According to HSE06, Hf on Al's site next to Zn on Al's site in alpha-Al2O3 (R-3c) (charge +1, spin 1/2, about C1 symmetry, nucleus: O with 3 Al at 1.88 to 1.99 Å and 1 Zn at 1.95 Å, with the most spin) (remark: HSE06, which gave the structure, may spread the hole too far) has a principal component of A(¹⁷O) with the smallest absolute value of 35.3 MHz, a ¹⁷O principal hyperfine coupling constant (middle by magnitude) of 35.4 MHz, a principal component of A(¹⁷O) with the largest absolute value of -162 MHz and a core-polarisation term of the isotropic ¹⁷O HFCC of 55.4 MHz.

According to HSE06 on r2SCAN geometries, Cu on Zn's site at the Se core of the 30° Shockley partial in ZnSe (F-43m) (Burgers vector 1/6⟨112⟩, line along ⟨110⟩, glide plane (111), lowest core structure found, one defect per 16.0 Å of line) (remark: the same calculation in r2SCAN missed its lab check in Si; the core shifts or is rebuilt, so it depends on the defects' spacing; includes the potential of a charged line, which depends on the cell) has a binding energy to the dislocation in charge state -1 (positive = attractive) of -0.23 eV.

According to ωB97M-V//ωB97X-D3(BJ), gaseous Pt(N(CH3)2)F5 (remark: spin-contaminated; a species has a lower, rearranged form) has a multiplicity of the most stable spin state of 1.

According to HSE06, an O atom (bonded to 2 Si at 1.66 to 1.67 Å with an angle of 130°; bonded to the added Si; 0.4 Å into the amorphous HfO2 from the SiO2/HfO2 interface nearest the channel's lower face) at Si on Hf's site (charge 0; 1.9 Å into the amorphous HfO2 from the SiO2/HfO2 interface nearest the channel's lower face) in a stack of HfO2/SiO2 on Si(001) (remark: one small model of the interface; includes a wider rearrangement of the stack) has an O IAO charge (ground state) of -0.91 e.

At the ωB97X-D3(BJ) level, the entrance-channel complex of the gas-phase SiH2ClCH3 + BH3 → SiH3Cl + BH2CH3 exchange reaction (singlet) shows a boron–carbon distance for the bond that the reaction forms of 3.16 Å and a MBO(B–C) for the bond formed during the reaction of 0.00.

According to HISS, substitutional titanium on the hafnium site paired with a hydrogen interstitial defect (Ti(Hf)–H(i)) in monoclinic HfO2 (P21/c) (net spin 0 μB at charge -1 and 1 μB at charge -2, in a metastable form at charge -1) (remark: one charge is never the lowest (negative U); the pair isn't bound at some charges; the host also self-traps holes; such barriers missed their lab check, and real ones can be far lower) has a height of the crossing point above the initial-state minimum in the configuration coordinate diagram, hole capture at q = -2 of 2.36 eV and a Marcus barrier height for hole trapping at the defect with charge -2 of 1.82 eV.

At the r²SCAN level, tetragonal (P42/nmc) Hf0.75Zr0.25O2:Gd with Gd at a cation-site fraction of 12.5% and compensating V_O at an O-site fraction of 3.12% (stress-free, one quasi-random Hf21Zr7Gd4O62 cell) (remark: not checked against measurements; the tetragonal cell is distorted, and is tetragonal only on average; the cell is held, and may deform if free; nearer to cubic than to tetragonal) shows an average ion-clamped dielectric constant ε_∞ of 4.69.

At the HSE06 level, substitutional cadmium on the indium site paired with substitutional oxygen on the phosphorus site (CdIn–OP) in InP (in its lowest form at each charge) shows a relaxation volume in charge state 0 of -13.9 Å3, a formation energy sensitivity to equibiaxial tensile strain in the (001) plane for the defect with charge 0, ∂E_form/∂ε of 56 meV/%, a strain derivative of the defect formation energy for uniaxial stress along [110] (tensile strain positive), charge state 0, minimum over defect orientations of 8 meV/% and a strain derivative of the defect formation energy for uniaxial stress along [110] (tensile strain positive), charge state 0, maximum over defect orientations of 47 meV/%.